Computed values

HSE06 ΔSCF on r2SCAN+rVV10 geometries run on hydroxyl-covered (0001) face of alpha-Al2O3 bearing 15.3 bridged OH groups per square nanometre, O atom (in a molecule with no bond to the surface; bonded to H and C; donating an H bond to O) of intact adsorbed EtCOOH, adsorbed at a surface density of 0.73 × 10¹⁴ per cm² finished: core-level O 1s binding energy (from the vacuum level of the adsorbate-free surface, calibrated to one measured line) = 537.50 eV, core-level O 1s binding-energy shift (relative to the substrate's own line) = 3.34 eV
RPBE ΔSCF on r2SCAN+rVV10 geometries run on TiN(100) (clean surface), F atom (bonded to Si, and to Ti of the surface; one of 2 alike) of intact adsorbed SiF2, adsorbed at a surface density of 0.86 × 10¹⁴ per cm² (remark: not checked against measurements) finished: core-level F 1s binding-energy shift (relative to F bonded to Si in gaseous SiF2, after adding the adsorbate-free surface's work function) = -4.41 eV
TASK on r2SCAN geometries run on InN in the P63mc structure containing 4.5×10²⁰ sulfur impurities per cubic centimeter on 1.39% of the nitrogen lattice positions, without spin-orbit coupling, periodic arrangement of neutral dopant atoms, undoped bulk r2SCAN cell dimensions (remark: the same calculation in HSE06 missed its lab check) finished: optical effective mass along c (undoped host with as many electrons in rigid bands) = 0.288 m_e, optical effective mass perpendicular to c (undoped host with as many electrons in rigid bands) = 0.318 m_e
r2SCAN ΔSCF on r2SCAN+rVV10 geometries run on fluorinated rutile SnO2(110) with terminal and bridging F coverages of 4.7 and 4.7 nm⁻², O atom (in Cl2MoO2; bonded to Mo) of reacted MoO2Cl2 (turned into Cl2FMoO2 (with F from the slab, on F and Sn)), adsorbed at a surface density of 0.78 × 10¹⁴ per cm² (remark: its lab check passed, but had no case like this; other products may be lower) finished: core-level O 1s binding energy (from the vacuum level of the adsorbate-free surface, calibrated to one measured line) = 537.87 eV, core-level O 1s binding-energy shift (relative to the substrate's own line) = -0.78 eV, initial-state part of the O 1s shift (relative to the substrate's own line) = -0.68 eV, final-state (screening) part of the O 1s shift (relative to the substrate's own line) = -0.10 eV
PBEsol ΔSCF on r2SCAN+rVV10 geometries run on non-crystalline Ta2O5 carrying 4.7 OH per nm² of surface, O atom (bonded to Mo, and to Ta of the surface) of intact adsorbed MoO2Cl2, adsorbed at a surface density of 0.79 × 10¹⁴ per cm² (remark: not checked against measurements; one small patch, and a learned potential made the glass; the surface is metastable, as it has a lower form) finished: core-level O 1s binding-energy shift (relative to O bonded to Mo in gaseous MoO2Cl2) = -2.76 eV
HISS run on an O vacancy with added H near the interface of Si4O5N2 on Si(001), 4.7 Å into the amorphous Si4O5N2 from interface 1 (remark: one site in one model; one charge is only metastable; its depth differs with its charge; the same calculation in HSE06 missed its lab check) finished: transition level above valence band of Si (0/-1) = 1.95 eV
r2SCAN on PBEsol geometries run on amorphous Ru36Ta54N10, melt-quenched (remark: a learned potential made the glass) finished: density of states at the Fermi level = 0.65 states/(eV atom)
r2SCAN meta-GGA run on oxygen vacancy near the SiO2/Si(111) interface, 1.9 Å into the a-SiO2 layer from interface 1, bonded to 2 Si, EF at EV(Si), reference: O2 molecules (remark: one site in one model; not checked against measurements) finished: formation energy (charge 0) = 5.18 eV
rev-vdW-DF2 run on MoCpN(CO) adsorbed on Mo(110) precovered with 10.7 O per nm², periodic surface cell of 1.12 square nanometres (remark: the layer rearranges into a higher form than its reference, and a lower one may exist; the layer has a lower arrangement that the search missed) finished: shortest bond from adsorbate Mo to surface Mo = 2.77 Å, shortest bond from adsorbate C to surface Mo = 2.23 Å, shortest bond from adsorbate O to surface Mo = 2.18 Å, shortest bond from adsorbate N to surface Mo = 1.96 Å, longest Mo-C bond length within the adsorbate = 2.36 Å, longest C-C bond length within the adsorbate = 1.43 Å
DD-PBE0 on HSE06 geometries run on c-BN, B_N center, charge 0, spin 1, about Cs symmetry, nucleus: B with 3 N at 1.55 to 1.58 Å and 1 B at 1.59 Å, 1.59 Å from the atom with the most spin (remark: the ground state is unsure) finished: isotropic ¹¹B hyperfine coupling a = -5.88 MHz, axial ¹¹B hyperfine coupling b (A∥ = a + 2b) = 2.36 MHz, quadrupole coupling eQVzz/h of ¹¹B = -2.25 MHz, net spin on the atom (in its Voronoi cell) = 0.019 electrons
RPBE on rescaled r2SCAN geometries run on Cu (Fm-3m, cubic), substitutional Zr-S pair (both on Cu sites), separated by 3.15 Å, their lattice sites by 3.57 Å, 4 host atoms adjacent to both, 108-site supercell (remark: the same calculation in r2SCAN missed its lab check on indium's pairs in Cu and Ag) finished: binding energy (positive if they attract) = -0.028 eV
PBEsol on rescaled r2SCAN geometries run on HfN (Fm-3m, cubic), Ar_i center, most stable site: Ar substituting for N with the N atom pushed out, Ar with 4 N and 6 Hf neighbours, N atoms relaxed off their lattice sites, relative to gaseous Ar (remark: not checked against measurements; the small cell strains the interstitial, raising its energy) finished: solution energy (without zero-point energy) = 13.54 eV, solution energy (with zero-point energy from r2SCAN) = 13.61 eV
r2SCAN meta-GGA run on O vacancy in the interfacial region of orthorhombic HfO2(100) on amorphous SiO2, site 0.3 Å inside orthorhombic HfO2, counted from interface 1, coordinated to 2 Hf and 1 Si (remark: one site in one model; a metastable level in HSE06; includes a wider rearrangement of the stack; the same calculation in HSE06 missed its lab check) finished: transition level above valence band of orthorhombic HfO2 (+2/+1) = 3.72 eV, transition level above valence band of orthorhombic HfO2 (+1/0) = 2.17 eV
optB88-vdW//rev-vdW-DF2 run on adsorbed Cl atom on the Si-terminated (011) surface of PtSi (cell axes b < a < c) carrying 10.1 preadsorbed Pt per nm², periodic surface cell of 1.58 square nanometres (remark: the same calculation in rev-vdW-DF2 missed its lab check on clean surfaces; the surface itself rearranges; an adsorbed state may be short-lived) finished: adsorption energy (negative if bound) = -3.31 eV, change in adsorption energy from the clean surface (positive if weaker) = 0.48 eV
r2SCAN+rVV10 run on orthorhombic Sb2Se3, Ti_Sb center, substitutional on Wyckoff letter c (multiplicity 4), selenium coordination number 5, mean neighbour distance 2.84 Å (remark: this charge state isn't settled) finished: distance from the Ti atom to its nearest neighbour, Se (charge +1) = 2.34 Å, displacement of the Ti atom from the lattice site (charge +1) = 0.59 Å, distance from the Ti atom to its nearest neighbour, Se (charge 0) = 2.40 Å, displacement of the Ti atom from the lattice site (charge 0) = 0.55 Å, distance from the Ti atom to its nearest neighbour, Se (charge -2) = 2.55 Å, displacement of the Ti atom from the lattice site (charge -2) = 0.26 Å
r2SCAN meta-GGA run on amorphous In-Ga-Zn-O (In:Ga:Zn = 1:4:1), O atom (bonded to 1 In and 2 Ga; 2.67 Å from the defect) at an O vacancy holding one H (charge +1; as H on metal; the missing O was bonded to 1 In and 2 Ga; nearest metals Ga at 2.0 Å, In at 2.1 Å, Ga at 2.2 Å, Ga at 3.1 Å and In at 3.6 Å) (remark: not checked against measurements; a learned potential made the glass; without the cell's charged background, about 0.2 eV higher per unit of positive charge; with the core hole its sign may differ) finished: initial-state O 1s binding-energy shift (relative to its element's mean in the defect-free film) = -0.07 eV, initial-state O 1s binding-energy shift (relative to the same atom without the defect) = 0.11 eV
HSE06 hybrid DFT run on an In vacancy near the interface of Al2O3 on cation-terminated In0.5Ga0.5As(001), 3.3 Å into the In0.5Ga0.5As from interface 2, the lower cation-terminated (001) face of In0.5Ga0.5As against Al2O3, at a site bonded to 4 As (remark: one site in one model; shallow levels aren't counted; the defect moves or rebonds away from this site; includes a wider rearrangement of the stack) finished: stable charge with the Fermi level at the VBM of In0.5Ga0.5As = 3 e, stable charge with the Fermi level at the CBM of In0.5Ga0.5As = -1 e
harmonic transition-state theory on RPBE//rev-vdW-DF2 run on reaction SiH4* → SiH3* + H* on Si-terminated tetragonal MoSi2(112) precovered with 3.6 (Cp) per nm², periodic surface cell of 1.65 square nanometres (remark: the barrier may be too high, as the path starts above the reactants' lowest state; the layer rearranges into a higher form than its reference, and a lower one may exist; the search may have missed a lower arrangement of the layer) finished: log10 of the reaction probability per collision from the gas (300 °C, if the layer doesn't block it) = -16.9
optB88-vdW//rev-vdW-DF2 run on the reaction SiH3CH3* → CH3* + SiH3* on Si-terminated Mo3Si(110) precovered with 5.9 I per nm², 1.35 nm² cell (remark: not checked against measurements; an adsorbed state may be short-lived) finished: reaction energy (each species adsorbed separately) = 1.51 eV
ωB97X-D3(BJ) run on the gas-phase oxidative addition Rh(acac)(CO) + HBr → RhH(acac)Br(CO), acac: acetylacetonate finished: Hirshfeld charge on the Rh in the product = 0.40 e
PBEsol on r2SCAN geometries run on La interstitial in a-Zn2SiO4, charge state +3, averaged over cells (remark: not checked against measurements; a learned potential made the glass; a lower path may be missing) finished: barrier to migrate 10 Å from its lowest site = 3.39 eV
LAK on r2SCAN geometries run on amorphous In-Ga-Zn-O (In:Ga:Zn = 4:2:3), In atom (bonded to 5 O; 3.38 Å from the defect) at an O vacancy with one H 2.2 Å away (charge -1; as H on metal; the missing O was bonded to 1 In, 1 Ga and 2 Zn; the metals nearest to the vacant site are Zn at 1.4 Å, Ga at 1.5 Å, Zn at 2.0 Å, In at 2.4 Å and Zn at 3.4 Å) (remark: such values missed their lab check, which had only other elements; a learned potential made the glass; it may ionize in a larger cell; metals trap two of the electrons, and in HSE06 such forms are almost never as stable as charge +1; the sign means little, as η is near 1) finished: quadrupole coupling C_Q of ¹¹⁵In = 155 MHz
r2SCAN meta-GGA run on gallium zinc oxide (amorphous, 5 Ga per 1 Zn), O atom (bonded to 2 Ga and 1 Zn; 3.39 Å from the defect) at an O vacancy (charge 0; the missing O was bonded to 3 Ga; nearest metals Ga at 1.5 Å, Ga at 1.7 Å, Ga at 2.4 Å, Ga at 3.1 Å and Ga at 3.4 Å) (remark: such values missed their lab check; a learned potential made the glass) finished: quadrupole coupling C_Q of ¹⁷O = 5.07 MHz, field-gradient asymmetry η = 0.62
optB88-vdW//rev-vdW-DF2 run on PtF6* dissociation to PtF5* + F* at the (111) surface of platinum (remark: this method puts whole depositions too far uphill) finished: reaction energy (each species adsorbed separately) = -0.25 eV